First-principles data

DFT (r2SCAN) predicts that interstitial Si near the interface of SiO2 on Si(001) (model 3) (0.2 Å into the amorphous SiO2 from interface 1, bonded to 2 O + 2 Si at charge +2, bonded to 1 O + 2 Si at charge 0, Fermi level at the VBM of Si, against Si) (remark: one site in one model; the defect moves or rebonds away from this site; its depth differs with its charge; not checked against measurements) has a ΔH<sub>f</sub> (q = +1) of 2.37 eV.
r2SCAN with semicore states gives a Ga atom (bonded to 5 O at 1.86 to 2.03 Å) in amorphous Ga-Zn oxide (Ga:Zn = 1:2) (defect-free, quenched sample 4) (remark: such values missed their lab check; a learned potential made the glass) a C_Q(⁷¹Ga) of -13.8 MHz.
r2SCAN+rVV10 gives the ligand transfer F* + AlCl(CH3)2 → CH3* + AlFCl(CH3), which hands CH3 to a top Hf atom (originally bonded to 6 F; already with 2 CH3 in place of as many F) on HfF4(100) (1.52 nm² cell) (remark: this method missed its lab check on barriers; a lower path may exist; other bonds change too; the barrier may be largely the molecule's release from another site; the product has a lower form) an E<sub>a</sub>,overall (largest rise from any state to a later one, incl. desorption) of 3.25 eV.
hybrid DFT (HSE06) gives an N3-coordinated Ge that takes the place of an Al dangling-bond atom near the interface of Si<sub>3</sub>N<sub>4</sub> deposited on polar-face Al<sub>0.25</sub>Ga<sub>0.75</sub>N (site in Al<sub>0.25</sub>Ga<sub>0.75</sub>N, distance to interface 1 = 0.7 Å, Al<sub>0.25</sub>Ga<sub>0.75</sub>N(0001) metal face next to Si<sub>3</sub>N<sub>4</sub>) (remark: one site in one model) a total spin magnetic moment (q = -1) of 1 Bohr magnetons, a nearest-neighbor distance of the Ge atom, to N, charge state -1 of 2.010 angstrom, an IAO atomic charge of Ge for the defect in charge state -1 of 0.57 e and a largest Hirshfeld atomic magnetic moment, on Ga, in charge state -1 of 0.34 Bohr magnetons.
LC-ωPBE-D3(BJ)/SMD//B3LYP-D4 with no outer waters and a literature proton hydration energy gives aqueous-phase dissociation according to [Sr(C<sub>2</sub>H<sub>7</sub>O<sub>7</sub>P<sub>2</sub>)(H<sub>2</sub>O)<sub>7</sub>]⁺ ⇄ H⁺ + [Sr(C<sub>2</sub>H<sub>6</sub>O<sub>7</sub>P<sub>2</sub>)(H<sub>2</sub>O)<sub>5</sub>] + 2 H<sub>2</sub>O (ligand, in any protonation state: 1-hydroxyethane-1,1-diphosphonate) (remark: the same calculation in ωB97M-V/SMD missed its lab check; the method's mean absolute error on like measurements is 4.1 log units) an acid dissociation exponent at 25 °C of -4.4.
LAK ΔSCF on r2SCAN geometries gives a Hf atom (bonded to 6 O at 2.03 to 2.37 Å and 1 H at 2.17 Å; bonded to the added H; 3.0 Å into the amorphous HfO2 from the electrode's outer plane) at H on O's site (1.3 Å outside the electrode's outer plane) in a stack of amorphous HfO2 between W(110) electrodes with 6.2 more O per nm² (remark: atoms' shifts narrowly missed their lab check; one small model of the interface; the stack has a lower, rebuilt form; a final state screened by an electron from the metal, up to 1 eV under the poorly screened one; the oxide's binding energies are probably too high) an offset of the solid's Fermi-referenced Hf 4f binding energy from the vacuum-referenced Hf 4f ionization energy of gaseous HfF<sub>4</sub> of -8.83 eV.
RPBE//r2SCAN+rVV10 predicts that a neutral Sb atom on N's site in bare AlN(10-10) (in-plane supercell area 1.23 nm²) (remark: r2SCAN+rVV10 missed its lab check; includes a rearrangement of the surface) has an E<sub>seg</sub> (layer 6 → top layer), negative if favorable of -6.89 eV, a ΔE<sub>seg</sub>(L6→L2), negative for favourable segregation of -5.36 eV, a ΔE<sub>seg</sub> from layer 6 to layer 3, negative when the atom prefers layer 3 of -1.02 eV and a ΔE(6→4), negative when favorable of -0.28 eV.
DFT (r2SCAN) gives an O atom (bonded to 1 Ga and 3 Zn; 3.22 Å from the defect) at an O vacancy (charge +2; the missing O was bonded to 1 Ga and 3 Zn; nearest metals Zn at 2.0 Å, Zn at 2.0 Å, Ga at 2.2 Å, Zn at 2.8 Å and Ga at 3.0 Å) in amorphous In-Ga-Zn-O (In:Ga:Zn = 1:3:6) (remark: not checked against measurements; a learned potential made the glass; includes a lasting rearrangement of the glass; without the cell's charged background, about 0.2 eV higher per unit of positive charge; with the core hole its sign may differ) an O 1s binding energy shift without final-state effects, relative to the O average in the defect-free film of 0.27 eV and an O 1s binding energy shift without final-state effects, relative to the same atom in the absence of the defect of -0.18 eV.
r2SCAN ΔSCF on r2SCAN+rVV10 geometries predicts that a C atom (in a molecule with no bond to the surface; bonded to 3 H and O; one of 3 alike) of intact adsorbed B(OMe)3 on α-cristobalite SiO<sub>2</sub>(101) surface with 4.9 single silanol groups per nm² (surface concentration Γ = 0.61 nm⁻²) (remark: not checked against measurements) has a core-level C 1s binding-energy shift (relative to C bonded to 3 H and O in gaseous B(OMe)3) of 0.20 eV, an initial-state part of the C 1s shift (relative to C bonded to 3 H and O in gaseous B(OMe)3) of 0.99 eV and a final-state (screening) part of the C 1s shift (relative to C bonded to 3 H and O in gaseous B(OMe)3) of -0.79 eV.
rev-vdW-DF2 gives the band of the Ga-F stretch of F bonded to Ga and W (mixed with the Zn-O stretch of OH bonded to two Zn; one mode per cell) at the reacting site after the step O-H* + WF6 → O-WF5* + HF on amorphous InGaZnO<sub>4</sub> slab bearing 6.9 OH per square nanometer of surface (1.2 nm² per periodic cell) (remark: one small patch, and a learned potential made the glass; the product may have lower forms) a mean length of the bonds involved in the stretch of 1.968 angstrom.
hybrid DFT (HSE06) predicts that a vanadium atom occupying a Si lattice site in beta-Si<sub>3</sub>N<sub>4</sub> (charge 0, spin 1/2, about Cs symmetry, nucleus: Si with 4 N at 1.71 to 1.74 Å, 3.01 Å from the atom with the most spin) has a Voronoi spin population of the atom of 0.005 electrons, a local s-channel spin population (PAW-sphere projection) of 0.003 electrons, an atomic p spin population ρ<sub>p</sub> (PAW sphere) of 0.004 electrons and a d-orbital spin population in the atom's PAW sphere of 0.001 electrons.
binary-encounter-Bethe (BEB) theory on G0W0 levels//ωB97X-D3(BJ) predicts that gaseous AlFI2 (name: fluorodiiodoaluminium) (remark: not checked against measurements) has an electron kinetic energy at the ionisation cross-section peak (E<sub>peak</sub>) of 60 eV.